At the r²SCAN-D4//ωB97X-D3(BJ) level, the formation of B(CH2)(CH3)2 and H2O from B(CH3)3 and OH via gas-phase abstraction shows a reaction enthalpy at 298 K of -92.3 kJ/mol.

According to PBEsol on r²SCAN geometries, Rh migration by the vacancy mechanism in TiAlN2 (I41/amd) (an ordered alloy, on N's site, paired with a vacancy of N) (remark: the same calculation in r2SCAN missed its lab check) has an activation energy of diffusion at a fixed vacancy concentration of 2.64 eV.

At the PBE0-D3(BJ)//ωB97X-D3(BJ) level, the reactant-side complex (gas-phase protolysis, MoI4 + CH3OH → Mo(CH3O)I3 + HI) (triplet) (remark: not checked against measurements) shows an enthalpy at 298 K relative to the separated reactants of -55.0 kJ/mol.

According to hybrid DFT (HSE06), a Sn_Zn-Cu_Zn pair in wurtzite zinc oxide (charge +2, spin 1/2, about C1 symmetry, nucleus: Cu with 4 O at 1.89 to 2.30 Å, part of the defect and with the most spin) has a net spin on the atom (in its Voronoi cell) of 0.777 electrons, a net s spin on the atom (in its PAW sphere) of 0.006 electrons, a net p spin on the atom (in its PAW sphere) of 0.009 electrons and a net d spin on the atom (in its PAW sphere) of 0.753 electrons.

According to r²SCAN-D4/SMD//B3LYP-D4 with 12 explicit outer waters, the aqueous half-reaction [Cu(C2H4NO2)(H2O)3]⁺ + e⁻ ⇌ [Cu(C2H4NO2)(H2O)] + 2 H2O (ligand, in any protonation state: acetohydroxamate) (remark: the method's mean absolute error on like measurements is 0.30 V) has a standard reduction potential vs SHE of -0.10 V.

At the rev-vdW-DF2//r²SCAN+rVV10 level, the reaction H(surface) + HBr(g) → Br(surface) + H2(g) on Ge(110), H-capped at every top Ge atom, with Br in place of 4.4 H per nm² (1.36 nm² cell) (remark: r2SCAN+rVV10 missed its lab check on metals) shows a mean reaction energy (from zero up to this coverage) of -0.86 eV and a mean reaction energy (from 2.2 per nm² up to this coverage) of -0.79 eV.

At the r²SCAN molecular dynamics level, the recoil ejection of AlF from the surface of rearranged form of amorphous Al2O3 with F, then modified (O replaced by 2 F: 1.8 per nm²) (kick along the outward normal to the group AlF as a whole, which has 1 Al-O and 3 Al-F bonds to the surface and whose Al lies 1.46 Å below the highest atom, 1.11 nm² cell at 0 K, one trajectory after a recoil of 13.15 eV, the departing fragment being the kicked atoms with any ligands that hung on them, less any that have broken away) (remark: a learned potential made the glass) shows a greatest force pulling the departing fragment back of 6.24 eV/Å and a rise of the departing fragment at the greatest force of 1.19 Å.

At the r²SCAN with semicore states level, an O atom (bonded to 2 Ga and 1 Zn at 1.82 to 2.02 Å) in amorphous In-Ga-Zn oxide (In:Ga:Zn = 1:4:1) (defect-free, quenched sample 6) (remark: such values missed their lab check; a learned potential made the glass) shows a quadrupole coupling C_Q of ¹⁷O of 4.92 MHz.

According to r²SCAN ΔSCF on HSE06+D3(BJ) geometries, a Hf atom (bonded to 7 O at 2.05 to 2.54 Å and 1 F at 2.08 Å; bonded to the added F; 3.0 Å into the amorphous HfO2 from the interface) at an O dangling bond (backed by two Hf) with F in place of the O (charge 0; 1.4 Å into the amorphous HfO2 from the interface) in a stack of amorphous HfO2/monolayer WSe2 stack (remark: atoms' shifts narrowly missed their lab check; one small model of the interface; the frozen core made Hf's shifts 21% too large in test molecules) has a core-level Hf 4f binding-energy shift (relative to the mean line inside the amorphous HfO2 without the defect) of 0.89 eV.

According to DFT (r2SCAN), C-doped Σ19 (116)[1-10] symmetric tilt grain boundary in bcc W (most stable interstitial site, one solute atom per 0.62 nm²) (remark: this method missed its lab check) has a segregation energy from an interstitial site in bulk W (negative if bound) of -2.85 eV.

According to r²SCAN (VASP), Zr substituting for B at the (111) coherent twin boundary in boron arsenide (BAs) (F-43m) (a rotation twin, charge +1) (remark: not checked against measurements; uncertain by about 0.005 eV from the potential step across the fault) has a segregation energy (on the site nearest the fault plane, negative if bound, from the side of the polar fault on which the guest's energy is lower) of 0.195 eV and a segregation energy (on the lowest site near the fault, negative if bound, from the side of the polar fault on which the guest's energy is lower) of -0.095 eV.

According to DFT (r2SCAN), one added atom of tin in hafnium diboride (HfB2) (P6/mmm) (having taken the site of one B, which it pushed off) has a magnetic moment of Sn of 0 μB, a relaxation volume of 32.5 Å³, a shortest Sn-B distance of 2.11 Å and a shortest Sn-Hf distance of 2.65 Å.